At the hybrid DFT (HSE06) level, Hf_{Zr} (14-fold site) in Zr-Ti-Bi compound Zr6TiBi2 (P-62m) (5.56% Hf substitution) shows a density of states within about 0.4 eV of the Fermi energy of 0.555 states/eV per atom.
At the rev-vdW-DF2 level, a sheet of Zr2NbSe6 (remark: doubtful) shows a density of states within about 0.4 eV of the Fermi energy of 0.456 states/eV per atom.
According to MS0, Nb_{Ti}[0] in Ti-Nb compound TiNb2 (I4/mmm) (27-site supercell) has a density of states within about 0.4 eV of the Fermi energy of 1.521 states/eV per atom.
At the DFT (r2SCAN) level, Hg substituting for Ga in Mn2Zn5Ga (Pbam) (1 in 4) shows a density of states within about 0.4 eV of the Fermi energy of 0.399 states/eV per atom, a spin polarization near the Fermi level of -36.89 %, a net spin magnetic moment per cell of 25.78 μB and a largest atomic spin magnetic moment of 3.654 μB.
At the r2SCAN+SOC level, Nb substituting for W in WMn2Si (Fm-3m) (1 in 8) shows a density of states within about 0.4 eV of the Fermi energy of 0.532 states/eV per atom.
At the DFT (r2SCAN) level, Na_{Hf} in Co2HfSi2 (cobalt hafnium silicide) (I4/mmm) (sublattice concentration 1/5) shows a density of states within about 0.4 eV of the Fermi energy of 0.440 states/eV per atom.
According to DFT (PBEsol), Ge substituting for Al in Sr3TaAl2O9 (P-3m1) (1 in 6) has a density of states within about 0.4 eV of the Fermi energy of 0.305 states/eV per atom.
According to DFT (PBEsol), Cu substituting for Zn in BaYZn2Ge2 (P63/mmc) (1 in 12) (remark: doubtful: the cells may be in different spin or electronic states, so their differences needn't come from the stated change) has a density of states within about 0.4 eV of the Fermi energy of 0.510 states/eV per atom, a spin polarization near the Fermi level of 6.78 %, a net spin magnetic moment per cell of 1.656 μB and a largest atomic spin magnetic moment of 0.065 μB.
According to DFT (r2SCAN), the Y-Sc-Zn compound YSc2Zn (P4mm) has a density of states within about 0.4 eV of the Fermi energy of 1.282 states/eV per atom.
At the r2SCAN+SOC level, a neutral Au-on-Zn antisite in Au2Zn2In (I4/mmm) (25-atom cell) shows a density of states within about 0.4 eV of the Fermi energy of 0.323 states/eV per atom.
According to hybrid DFT (HSE06), Ta4V2C3 (tantalum vanadium carbide) (P3m1) has a density of states within about 0.4 eV of the Fermi energy of 0.275 states/eV per atom.
At the hybrid DFT (HSE06) level, Nb_{Pt} in L12-ordered Fe3Pt (sublattice concentration 1/8) shows a density of states within about 0.4 eV of the Fermi energy of 0.394 states/eV per atom, a spin polarization near the Fermi level of -53.07 %, a net spin magnetic moment per cell of 74.11 μB and a largest atomic spin magnetic moment of 3.207 μB.
At the DFT (r2SCAN) level, Au substituting for Mo in MoB (C2/c) (1 in 14) shows a density of states within about 0.4 eV of the Fermi energy of 0.408 states/eV per atom.
At the DFT (LDA) level, a neutral Zr vacancy (8-fold site) in Zr5In3 (P63/mcm) (32-atom cell) shows a density of states within about 0.4 eV of the Fermi energy of 1.133 states/eV per atom.
According to HSE12, Te_{P} (4-fold site) in Sr2Pd4P3 (strontium palladium phosphide) (I-4m2) (sublattice concentration 1/15) has a density of states within about 0.4 eV of the Fermi energy of 0.245 states/eV per atom.
At the rMS-RPBEl level, Ta3CrSe8 (tantalum chromium selenide) (P-6m2) (remark: not the ground state) shows a density of states within about 0.4 eV of the Fermi energy of 0.582 states/eV per atom, a spin polarization near the Fermi level of 12.98 % and a largest atomic spin magnetic moment of 2.676 μB.
According to DFT (PBEsol), Cu_{Pt} in Ir-Pt compound Ir3Pt (I4/mmm) (sublattice concentration 1/8) has a density of states within about 0.4 eV of the Fermi energy of 1.079 states/eV per atom.
At the DFT (LDA) level, a neutral In vacancy (site 2 of 3) in Sc3In5 (Cmmm) (32-atom cell) shows a density of states within about 0.4 eV of the Fermi energy of 0.704 states/eV per atom.
At the DFT (r2SCAN) level, Sn_{Hf} in CdI2-type HfTe2 (sublattice concentration 1/9) shows a density of states within about 0.4 eV of the Fermi energy of 0.228 states/eV per atom.
According to hybrid DFT (HSE06), La2Ir3RhGe4 (lanthanum iridium rhodium germanide) (P-4m2) has a density of states within about 0.4 eV of the Fermi energy of 0.416 states/eV per atom.
At the OFR2 level, Ba3Ru2BiO9 (barium ruthenium bismuth oxide) (P-3m1) shows a density of states within about 0.4 eV of the Fermi energy of 0.583 states/eV per atom.
According to MS2, the Be-Hf compound Be2Hf (P6/mmm) has a density of states within about 0.4 eV of the Fermi energy of 0.548 states/eV per atom.
According to r2SCAN+SOC, Hf_{La} (next to 2 As, 1 P and 3 Se) in La8As3PSe4 (R-3m) (sublattice concentration 1/16) has a density of states within about 0.4 eV of the Fermi energy of 0.430 states/eV per atom.
According to r2SCAN+rVV10, Re_{Mo} in Ta-W-Mo-Co compound TaWMo2Co12 (P-6m2) (sublattice concentration 1/6) has a density of states within about 0.4 eV of the Fermi energy of 0.658 states/eV per atom, a spin polarization near the Fermi level of -4.60 %, a net spin magnetic moment per cell of 20.41 μB and a largest atomic spin magnetic moment of 0.838 μB.